Simulation summary

rev-vdW-DF2 gives Pt<sub>3</sub>I<sub>8</sub> in P4<sub>1</sub>2<sub>1</sub>2 (remark: not checked against measurements) a harmonic formation free energy at 200 °C relative to solid Pt and gaseous I2 at 1 bar of -0.118 eV per atom, a harmonic formation free energy at 300 °C relative to solid Pt and gaseous I2 at 1 bar of -0.061 eV per atom and a harmonic formation free energy at 400 °C relative to solid Pt and gaseous I2 at 1 bar of -0.005 eV per atom.
RPBE on rescaled rev-vdW-DF2 geometries gives oxygen replacing one titanium atom 4.2 Å below the silicon-terminated (021) face of C49-TiSi<sub>2</sub> (axes a < c < b, O relaxes off the site) (remark: the same calculation in rev-vdW-DF2 missed its lab check on pure metals; the real surface would probably be partly covered by its own adatoms) a substitution energy ΔE<sub>sub</sub> (O reservoir: H<sub>2</sub>O gas minus H<sub>2</sub>, Ti reservoir: solid Ti) of 3.82 eV and a solute segregation energy (zero at the corresponding site 4.5 Å deep, negative where this site is more stable) of 0.11 eV.
r2SCAN meta-GGA predicts that an O atom (bonded to 2 In and 2 Zn; 2.39 Å from the defect) at interstitial H (charge -1; as H on metal; nearest metals Zn at 1.6 Å, In at 2.0 Å, Zn at 2.3 Å, Zn at 2.8 Å and In at 3.3 Å) in amorphous In-Zn-O with In:Zn = 1:2 (remark: not checked against measurements; a learned potential made the glass; usually not the lowest form at this charge; without the cell's charged background, about 0.2 eV higher per unit of positive charge; with the core hole its sign may differ) has an initial-state oxygen 1s core-electron binding energy minus its mean value in the film without defects of -0.56 eV and an initial-state ΔBE(O 1s) vs. the same atom without the defect of -0.29 eV.
LAK on r2SCAN geometries gives a Ga atom (neighbours O at 1.85, 1.86 and 1.86 Å; H at 1.53 Å; nearest metal Ga at 2.94 Å; 1.53 Å from the defect) at interstitial H (charge -1; as H on metal; nearest metals Ga at 1.5 Å, Ga at 2.1 Å, In at 2.8 Å, Ga at 2.8 Å and In at 2.9 Å) in amorphous In-Ga-O with In:Ga = 1:2 (remark: such values missed their lab check; a learned potential made the glass; usually not the lowest form at this charge) a C_Q (e²qQ/h) of ⁷¹Ga of -16.5 MHz and an asymmetry parameter of the nuclear quadrupole interaction of 0.51.
HSE06 hybrid DFT gives an Al vacancy (V<sub>Al</sub>) in AlN (aluminium nitride) (charge -2, spin 1/2, about Cs symmetry, nucleus: Al with 4 N at 1.87 to 1.90 Å, 1.87 Å from the atom with the most spin, mean of 2 alike) an aluminum-27 nuclear quadrupole coupling eQV_zz/h of 3.85 MHz, a nuclear quadrupole coupling asymmetry η of 0.75, a spin density integrated over the atom's Voronoi cell of 0.000 electrons, an integrated s spin density inside the atomic PAW sphere of -0.003 electrons, a p-orbital spin population in the atom's PAW sphere of -0.005 electrons and a d-orbital spin population in the atom's PAW sphere of 0.004 electrons.
collision theory for hard spheres 5 Å across gives the gas-phase reaction MoH2Cp2 + Si(OSiH3)3 → MoHCp2 + SiH(OSiH3)3 (second reactant: a molecular model of an E′ centre, which is a threefold Si with an unpaired electron; surface modeled: silica) (remark: not checked against measurements; no saddle was found, and the real rate may be far lower) a log10 of an upper limit on the rate constant (cm³ molecule⁻¹ s⁻¹) at 100 °C in the high-pressure limit of -9.6, a log10 of an upper limit on the rate constant (cm³ molecule⁻¹ s⁻¹) at 200 °C in the high-pressure limit of -9.6, a log10 of an upper limit on the rate constant (cm³ molecule⁻¹ s⁻¹) at 300 °C in the high-pressure limit of -9.6 and a log10 of an upper limit on the rate constant (cm³ molecule⁻¹ s⁻¹) at 400 °C in the high-pressure limit of -9.5.
r2SCAN meta-GGA gives Si<sub>3</sub>N<sub>4</sub> (trisilicon tetranitride) in P6<sub>3</sub>/m (β-Si3N4-type structure, in tension along [10-10], other stresses relaxed) a transverse strain perpendicular to the loading direction and to [0001] at 15% tensile strain of -5.4 %, a transverse strain perpendicular to the loading direction and to [0001] at 17.5% tensile strain of -6.0 %, a transverse strain perpendicular to the loading direction and to [0001] at 20% tensile strain of -6.6 %, a transverse strain perpendicular to the loading direction and to [0001] at 21.2% tensile strain of -6.7 %, a transverse strain perpendicular to the loading direction and to [0001] at 21.6% tensile strain of -6.7 % and a transverse strain perpendicular to the loading direction and to [0001] at 21.9% tensile strain of -6.7 %.
LAK on r2SCAN geometries gives an O atom (bonded to 2 In and 2 Ga; 3.30 Å from the defect) at an O vacancy holding one H (charge +1; as H on metal; the missing O was bonded to 1 In, 1 Ga and 2 Zn; nearest metals Ga at 2.0 Å, Zn at 2.2 Å, Zn at 2.4 Å, In at 3.0 Å and Ga at 3.1 Å) in amorphous-phase InGaZnO<sub>4</sub> (remark: such values missed their lab check; a learned potential made the glass; the sign means little, as η is near 1) a nuclear quadrupole coupling constant C_Q of ¹⁷O of 2.93 MHz.
r2SCAN+rVV10 gives a surface Al atom (bonded to 4 O and F, and to F of the adsorbate; 1.7 Å below the adsorbate-free surface's top heavy atom) beside intact adsorbed XeF2 on F-terminated amorphous Al<sub>2</sub>O<sub>3</sub> (7.2 F nm⁻²) (coverage 0.90 per nm²) (remark: one small patch, and a learned potential made the glass; the surface is metastable, as it has a lower form; at best metastable, as a reacted form is lower) a shortest Al–O bond of 1.83 Å, a longest Al–O bond length of 2.10 Å, a bond distance R(Al–F) of 1.83 Å and a r(Al_surf–F_ads) of 1.85 Å.
transition-state theory on PBE0-D3(BJ)//ωB97M-V gives the gas-phase reaction Co(acac)3 + H2O → Co(OH)(acac)2 + Hacac (acac: acetylacetonato) (remark: not checked against measurements; the products need a change of spin; the barrier from the reactants' complex may be much higher) a log10 of the rate per molecule in s⁻¹ at a co-reactant partial pressure of 100 Pa and 200 °C of -9.7, a log10 of the rate per molecule in s⁻¹ at a co-reactant partial pressure of 100 Pa and 300 °C of -7.5 and a log10 of the rate per molecule in s⁻¹ at a co-reactant partial pressure of 100 Pa and 400 °C of -5.9.
r2SCAN meta-GGA gives a Mn atom occupying a Ge lattice site (Mn<sub>Ge</sub>) in zinc-blende GeSi a number of unpaired electrons in the +1 charge state of 2, a number of unpaired electrons in the 0 charge state of 3, a number of unpaired electrons in the -1 charge state of 4, a number of unpaired electrons in the -2 charge state of 5, a Mn local moment for q = +1 (PAW sphere) of 3.20 μ_B and a Mn local moment for q = 0 (PAW sphere) of 3.42 μ_B.
DD-PBE0 on r2SCAN+rVV10 geometries gives rutile-structured TiO<sub>2</sub> with 2 yttrium substituted for titanium and 2 interstitially incorporated hydrogen per 8 formula units (lowest arrangement found, stress-free, space group Ima2) (remark: not checked against measurements) a calculated band gap of 4.1 eV.
r2SCAN on HSE06 geometries predicts that an Al–N defect pair (Al<sub>Hf</sub>–N<sub>O</sub>) in monoclinic hafnium(IV) oxide in P2<sub>1</sub>/c (charge +1, spin 1/2, on the O site with 3 Hf at a mean 2.08 Å, about C1 symmetry, nucleus: Hf with 7 O at 2.03 to 2.27 Å, 4.38 Å from the atom with the most spin) (remark: this charge is never the stable one; the isotropic part lacks core polarization) has an isotropic hyperfine coupling constant of ¹⁷⁷Hf of 4.40 MHz and a ¹⁷⁷Hf dipolar HFC A<sub>dip</sub> (A∥ = A<sub>iso</sub> + 2A_dip) of 0.42 MHz.
r2SCAN+rVV10//rev-vdW-DF2 predicts that the reaction Al(N(CH3)2)2* → Al(N(CH3)2)* + N(CH3)2* on Al-terminated θ-CuAl2(001) precovered with 13.7 O per nm² (1.46 nm² cell) (remark: the same calculation in rev-vdW-DF2 missed its lab check on clean surfaces' barriers; the surface itself rearranges; the layer rearranges into a lower form than its reference; the layer has a lower arrangement that the search missed; the saddle has no imaginary mode on a rigid slab; may include a further rebuilding of the surface) has an E<sub>a</sub>,rev (from separately adsorbed products) of 0.60 eV.
r2SCAN meta-GGA gives an O atom (bonded to 2 Ga and 2 Zn; to 2 Ga and 1 Zn without the defect; 2.96 Å from the defect) at an O vacancy (charge 0; the missing O was bonded to 2 Ga and 1 Zn; nearest metals Ga at 1.4 Å, Zn at 1.8 Å, Ga at 2.1 Å, Ga at 3.3 Å and Zn at 3.3 Å) in amorphous Ga-Zn-O with Ga:Zn = 1:1 (remark: such values missed their lab check; a learned potential made the glass) a nuclear quadrupole coupling constant C_Q of ¹⁷O of -3.59 MHz and an asymmetry parameter of the nuclear quadrupole interaction of 0.66.
RPBE on rescaled r2SCAN geometries predicts that a substrate-free layer, 4.97 nm thick, parallel to the (0001) plane of Os (osmium) in P6<sub>3</sub>/mmc (23 atomic layers, 300 K, current along [11-20]) (remark: not checked against measurements) has a Sharvin conductance per width G<sub>Sh</sub>/W at a Fermi-level offset of -0.2 eV of 75.9 G₀/nm, a Sharvin conductance per width G<sub>Sh</sub>/W at a Fermi-level offset of -0.1 eV of 75.7 G₀/nm, a Sharvin conductance per width G<sub>Sh</sub>/W at a Fermi-level offset of +0.1 eV of 79.1 G₀/nm and a Sharvin conductance per width G<sub>Sh</sub>/W at a Fermi-level offset of +0.2 eV of 79.4 G₀/nm.
scalar-relativistic CCSD(T) gives a pair of neutral S and As atoms in vacuum (lowest electronic state found, spin-unrestricted) (remark: unlike r2SCAN's) a net unpaired electron count at an internuclear distance of 0.4 Å of 1 and a net unpaired electron count at an internuclear distance of 0.6 Å of 1.
ωB97M-V//ωB97X-D3(BJ) gives the gas-phase dissociation GaCl(OMe)⁻ → Ga(OMe) + Cl⁻ (remark: not checked against measurements) a dissociation energy (T = 0 K) of 1.23 eV.
HSE06 hybrid DFT predicts that interstitial H (H<sub>i</sub>) in GaP (gallium monophosphide) (charge +1) has a distance between H and its nearest P neighbour of 1.41 Å, a distance between H and its nearest Ga neighbour of 1.90 Å, a 2nd to 4th shortest H–Ga interatomic distance of 3.00 Å and a 2nd to 4th shortest H–P interatomic distance of 3.14 Å.
binary-encounter-Bethe (BEB) theory on Hartree-Fock orbitals with an ωB97M-V threshold gives gaseous Ta(NtBu)(OH)2 (name: (tert-butylimido)dihydroxotantalum) (remark: not checked against measurements; Hartree-Fock's electronic state may differ from DFT's) a total electron-impact ionization cross section at 50 eV of 19.1 Å², a total electron-impact ionization cross section at 70 eV of 20.5 Å², a total electron-impact ionization cross section at 100 eV of 20.2 Å², a total electron-impact ionization cross section at 200 eV of 16.4 Å², a total electron-impact ionization cross section at 500 eV of 9.77 Å² and a total electron-impact ionization cross section at 1000 eV of 5.96 Å².
RPBE//rev-vdW-DF2 gives the reaction cyclo[C(CHCH2)CHCHCHCH]* → cyclo[C(CCH2)CHCHCHCH]* + H* on Ni-terminated δ-Ni2Si(100) (axes b < a < c) (remark: not checked against measurements) a reaction energy with each species adsorbed separately of 0.99 eV.
r2SCAN meta-GGA predicts that B interstitial in a-TaN (relaxed from the largest voids, mean over sites) (remark: a learned potential made the glass) has a q<sub>Bader</sub>(B) at the energy minimum of 0.80 e, a Bader volume of B at its equilibrium site of 6.5 Å3, an atomic magnetic moment of B at a local energy minimum of 0.0 μ_B and a distance from B to its nearest neighbor at rest of 1.49 Å.
B2GP-PLYP-D3(BJ)//ωB97X-D3(BJ) predicts that the electron-attachment-induced cleavage of vapor-phase YCl<sub>2</sub> into neutral YCl and the atomic chlorine anion (remark: not checked against measurements) has a thermodynamic threshold energy at 0 K of 1.43 eV.
optB88-vdW//rev-vdW-DF2 predicts that CHCCCH adsorbed on Mo(110) (remark: the same calculation in rev-vdW-DF2 missed its lab check) has an adsorbate binding energy (negative = attractive) of -5.48 eV and an E<sub>f</sub> (vs. CH<sub>4</sub>(g), H<sub>2</sub>(g)) of 3.23 eV.